{"compound": "missing O atom near the interface of amorphous HfO₂ with amorphous InGa₃Zn₂O₈", "system": "site in the amorphous HfO₂ film, 0.1 Å off interface 2, bonds to 2 hafnium, 1 indium and 1 zinc", "method": "r2SCAN", "remark": "one site in one model; one charge is only metastable; the defect moves or rebonds away from this site; not converged with the cell's size; a lower structure may be missing; the same calculation in HSE06 missed its lab check", "+2/+1 trap level above the valence band edge of amorphous InGa₃Zn₂O₈ [eV]": 3.52, "+2/0 trap level above the valence band edge of amorphous InGa₃Zn₂O₈ [eV]": 2.63}
{"compound": "missing O atom near the interface of amorphous Al₂O₃ with amorphous InGa₃Zn₂O₈", "system": "2.4 Å from interface 1 in a-InGa₃Zn₂O₈, coordinated by 2 Ga and 2 Zn", "method": "HISS", "remark": "one site in one model; the glass itself may hold the carrier; includes a wider rearrangement of the stack; not converged with the cell's size; a lower structure may be missing; the same calculation in HSE06 missed its lab check", "+2/0 trap level above the valence band edge of amorphous InGa₃Zn₂O₈ [eV]": 3.28}